Within PBEsol on r²SCAN+rVV10 geometries, an unsupported (011) nanosheet comprising 8 cationic layers of orthorhombic Pca21-HfO₂ (top and bottom surfaces each with 4 adsorbed H₂O per 37 Å² cell, polar direction c) (remark: the same calculation in r2SCAN+rVV10 missed its lab check; includes the effect of the field from its faces' net charge; rough, as the bare film leaves this phase) is found to have an energy change from the bare film (per H2O taken up, negative if favorable) of -1.030 eV.
a free-standing (001) film of 6 cation layers cut from polar orthorhombic (Pca21) ZrO2 (polar axis c, with 1 H2O taken up on each face and 1 × (H⁺ taken off on the positive face and H⁺ added on the negative face) per 27 Å² cell) was studied in r²SCAN+rVV10 (remark: not checked against measurements; rough, as the bare film leaves this phase), where its energy change from the bare film (per cell, taking up H2O, negative if favorable) equals -3.536 eV.